Simulation summary

| Formula | Symmetry | Case | Method | Remark | Result |
|---|---|---|---|---|---|
| HfZrO4 | Pc | La on Zr's site next to N on O's site, polar orthorhombic phase, Hf and Zr in alternate (001) planes, charge +1, spin 1/2, on the O site with 2 Hf and 2 Zr at a mean 2.19 Å, about C1 symmetry, nucleus: Zr with 6 O at 1.97 to 2.25 Å and 1 N at 2.17 Å, 2.17 Å from the atom with the most spin | r2SCAN on HSE06 geometries | the sign means little, as η is near 1 | quadrupolar coupling constant of ⁹¹Zr 39.0 MHz |
| bixbyite indium sesquioxide | - | O self-interstitial complexed with In-site Ga, charge +1, spin 1/2, on the In site with 6 O at a mean 2.19 Å, about C1 symmetry, nucleus: O with 1 Ga at 1.96 Å and 3 In at 2.18 to 2.29 Å, 2.57 Å from the atom with the most spin | HSE06 hybrid DFT | - | isotropic ¹⁷O hyperfine constant A_iso -5.35 MHz; anisotropic ¹⁷O hyperfine coupling constant b (A∥ = a + 2b) -4.61 MHz; integrated spin magnetization in the atom's Voronoi volume 0.024 electrons; integrated s spin density inside the atomic PAW sphere 0.001 electrons; integrated p spin density inside the atomic PAW sphere 0.022 electrons |
| amorphous indium gallium zinc oxide with an atomic ratio of In:Ga:Zn = 3:1:1 | - | In atom (bonded to 5 O; 3.44 Å from the defect) at interstitial H (charge +1; as a hydroxyl; nearest metals In at 2.4 Å, Zn at 2.6 Å, In at 2.6 Å, In at 2.9 Å and Ga at 3.0 Å) | HSE06 on r2SCAN geometries | such values missed their lab check, which had only other elements; a learned potential made the glass | QCC C_Q for In-115 -322 MHz |
| Si dangling bond (backed by three N) with added Cl near the interface of SiO2 on Si3N4 (model 2) | - | 2.3 Å into the a-Si3N4 from interface 1 | HSE06 hybrid DFT | one site in one model; the site was built around H, so may be tight; a lower structure may be missing; not checked against measurements | energy change on passivation, atoms exchanged with Cl2 molecules, Fermi level at midgap of amorphous Si3N4 (negative if exothermic) -2.89 eV; reaction energy for passivating the defect with HCl and liberating 1/2 H2, Fermi level at the middle of the amorphous Si3N4 band gap (exothermic negative) -1.91 eV |
| amorphous In-Ga-Zn oxide (In:Ga:Zn = 1:4:1) | - | Ga atom (with a share of the trapped electrons; neighbours O at 1.89, 1.94 and 1.95 Å; nearest metal Ga at 2.60 Å; 2.54 Å from the defect) at interstitial H (charge -1; as a hydroxyl; nearest metals Ga at 2.4 Å, Ga at 2.4 Å, Ga at 2.5 Å, In at 2.6 Å and Ga at 2.8 Å) | r2SCAN meta-GGA | a learned potential made the glass; metals trap two of the electrons, and in HSE06 such forms are almost never as stable as charge +1; includes a lasting rearrangement of the glass | gain ΔNs in sphere-integrated s-state occupation, referenced to the same atom in the defect-free system 0.07 |
| clean AlAs(001)-c(4×4)β | - | reaction SiH4(g) → SiH3* + H* (dissociative adsorption) at the two atoms of one dimer (bare As and bare As), the dimer is the middle one of its block, 1.28 nm² cell | r2SCAN+rVV10 | - | change in the supercell dipole moment along the outward surface normal from the pre-reaction surface to the TS 0.13 e Å; net charge on the reacting Si atom from Hirshfeld population analysis of the transition state 0.23 e; net charge on the reacting H atom from Hirshfeld population analysis of the transition state -0.09 e |
| bare diamond(100) with an (2×1) reconstruction of symmetric dimers | - | C atom (bonded to H, N and C, and to C of the surface) of intact adsorbed pyridine, surface concentration Γ = 0.99 nm⁻² | r2SCAN on r2SCAN+rVV10 geometries | - | ground-state Bader charge of C 0.37 e; final-state Bader charge of C, including the core-hole charge -0.68 e; core-hole-induced increase in the adsorbate's Bader electron count (overestimates CT) 0.72 |
| single Ti adatom at a close-packed step on the Rh(100) surface | - | - | RPBE | the same calculation in r2SCAN+rVV10 missed its lab check on metal adatoms | Ead at the lower side of the step edge (isolated-atom reference, negative = stable) -6.759 eV |
| isolated V atom on substrate-free 1T-SnS2 single layer with a cross-layer S vacancy pair on nearest-neighbour top and bottom sites | - | at its most stable site | r2SCAN+rVV10 | a lower state that displaces an atom of the sheet isn't counted | perpendicular distance from the mid-plane of the sheet 1.20 Å; Bader partial charge of vanadium 1.17 e; minimum V–Sn separation 2.60 Å |
| alpha-quartz silicon dioxide | - | Si-site Sn complexed with Si-site Ge, spin magnetic moments of 0 and 1 μB in charge states 0 and -1, respectively | HSE06 hybrid DFT | the same atoms are lower as another defect; such values missed their lab check | relaxation energy in charge state 0, from the equilibrium geometry of charge state -1 2.04 eV; relaxation energy in charge state -1, from the equilibrium geometry of charge state 0 1.50 eV |
| amorphous In-Ga-Zn oxide (In:Ga:Zn = 3:1:2) | - | O atom (bonded to 2 In, 1 Ga and 1 Zn; 2.53 Å from the defect) at an O vacancy holding one H (charge +1; as H on metal; the missing O was bonded to 3 In and 1 Ga; nearest metals Ga at 1.9 Å, In at 2.2 Å, In at 2.3 Å, In at 2.7 Å and Zn at 3.0 Å) | HSE06 on r2SCAN geometries | such values missed their lab check; a learned potential made the glass | nuclear quadrupole coupling constant C_Q of ¹⁷O 4.40 MHz |
| rhombohedral BaTiO3 | R3m | Co on Ba's site | r2SCAN meta-GGA | this charge state isn't settled | μ_Co in the PAW sphere at defect charge state q = +2 2.18 Bohr magnetons; μ_Co in the PAW sphere at defect charge state q = 0 2.61 Bohr magnetons; μ_Co in the PAW sphere at defect charge state q = -1 2.03 Bohr magnetons |
| Hf2Si2O5N2 in the amorphous state | - | reaction Si-O + HCl → Si-Cl + H-O of one molecule with one Si-O bond, reaction at the bond whose TS lies lowest of those examined | r2SCAN on r2SCAN+rVV10 geometries | barely checked against measurements; a learned potential made the glass; probably about 0.2 eV too low, to judge by coupled cluster on molecules; the search is unsure in glasses with a metal; the molecule may have easier ways to react; the attacked bond doesn't fully break; a higher saddle may lie on the way; includes the molecule's move from another atom, where it may react more easily | Ea (from the molecule's lowest state next to the bond) 0.39 eV |
| the reaction H2* + Cl* → HCl* + H* on Al-terminated RuAl(100) precovered with 5.6 Cl per nm² | - | 1.07 nm² cell | rev-vdW-DF2 | this method missed its lab check on clean surfaces' barriers; an adsorbed state may be short-lived; the search may have missed a lower arrangement of the layer | ETS − E(separately adsorbed products) 0.58 eV |
| Ti2AlC | P63/mmc | Zn migration by the interstitial mechanism | PBEsol on r2SCAN geometries | not checked against measurements | in-plane migration barrier, (001) plane 0.35 eV; upper-bound activation energy for migration in three dimensions 7.07 eV; formation energy of the highest transition state for Zn migration, referenced to bulk Zn 0.83 eV |
| N2H4 adsorbed on a (110) molybdenum surface already carrying 2.3 ethylcyclopentadienyl ligands per square nanometer | - | simulation cell of 1.75 nm² in the surface plane | rev-vdW-DF2 | this method missed its lab check on clean surfaces; the clean surface's cell may differ in width | E_ads − E_ads(clean surface), positive if weaker 0.75 eV |
| V_O–H complex near the Si(001)/Si4O5N2 interface | - | at a depth of 0.6 Å in the Si from interface 2 | HSE06 hybrid DFT | one site in one model; this method missed its lab check | energy of the 0/-1 charge transition level above the valence-band maximum of silicon 1.03 eV |
| the reactant complex of the gas-phase protolysis MoO2Cl2 + CH3CH2OH → MoO2(CH3CH2O)Cl + HCl | - | singlet | PW6B95-D3(BJ)//ωB97X-D3(BJ) | not checked against measurements | enthalpy relative to the separated reactants at 298 K -45.1 kJ mol⁻¹ |
| bare Pnma-NiSi(010) (shortest cell edge along b) | - | C atom (bonded to 3 H and Si; one of 3 alike) of intact adsorbed SiMe3(OH), surface concentration Γ = 0.89 nm⁻² | r2SCAN+rVV10 | the thin slab distorts; the surface is metastable, as it has a lower form | minimum C–H bond length 1.09 Å; max. C-H bond distance 1.10 Å; bonded C–Si distance 1.85 Å; Δz above the uppermost heavy atom of the adsorbate-free surface 3.2 Å |
| bare (-111) surface of monoclinic ZrO2 | - | reacted SF4 (split into F3S (on O and Zr) and F (on Zr)), surface concentration Γ = 0.75 nm⁻² | r2SCAN on r2SCAN+rVV10 geometries | other products may be lower | change in vacuum level on adsorption (after minus before) 0.23 eV |
| B1-phase GaN with Zn occupying 16.7% and Sn occupying 16.7% of cation sites | - | cell and ions relaxed to zero stress, single Ga32Zn8Sn8N48 SQS cell | r2SCAN meta-GGA | not checked against measurements | a-axis lattice constant 4.319 Å |
| InAlP2 | P-4m2 | Au on In's site, with the pure elements as reservoirs | r2SCAN with HSE06 band edges | not checked against measurements | defect formation energy E^f for a mid-gap Fermi level 1.96 eV; q minimizing the formation energy E_f(q) at EF = Eg/2 above the VBM -1 e |
| CuCl(110) | - | reaction Cu* + Cl* + HBr(g) → Cu vacancy + CuBr(g) + HCl(g) at a top Cu atom (originally bonded to 3 Cl), 1.60 nm² cell | RPBE//r2SCAN+rVV10 | r2SCAN+rVV10 missed its lab check on which materials etch; the whole slab distorted, so it may not be the real surface | overall reaction energy, normalized per atom removed 1.36 eV |
| ZnO (zinc(II) oxide) | - | O-site S complexed with Zn-site Na, charge 0, spin 1/2, about C3v symmetry, nucleus: Zn with 3 O at 1.93 to 1.96 Å and 1 S at 2.28 Å, 2.28 Å from the atom with the most spin, mean of 3 alike | r2SCAN on HSE06 geometries | this charge is never the stable one | ⁶⁷Zn electric quadrupole coupling e²qQ/h 16.6 MHz; integrated spin magnetization in the atom's Voronoi volume 0.009 electrons |